Q: What does MACE-MPA-0 (machine-learned potential) give for InAlO3 (R3) (+2.25% biaxial strain in the (0001) plane)?
A: The volume per atom is 11.5 A^3/atom.